Simulation summary

monoclinic K$_{3}$Ba$_{2}$PaSe$_{6}$ in C2/m by r2SCAN+rVV10 -> average atomic basin volume of potassium from Bader analysis 22.7 Å3, average atomic basin volume of barium from Bader analysis 28.2 Å3, average atomic basin volume of protactinium from Bader analysis 20.4 Å3, average atomic basin volume of selenium from Bader analysis 42.7 Å3
monoclinic CaCo(AsO$_{4}$)F in C2/c by r2SCAN+U -> valence-band separation E$_{v1}$ − E$_{v2}$ within the VBM spin channel 0.00 eV